Formula, Symmetry, Case, Functional, Remark, "Mobility of holes in the c direction for tetragonal, trigonal or hexagonal symmetry [cm²/Vs]"
BaSrAuSb, P4/nmm, carriers: holes, "PBEsol, with HSE06's band energies", not converged, 74
TmTh2Pt2AgSn3, P3m1, carriers: holes, "PBEsol, with HSE06's band energies", not converged, 220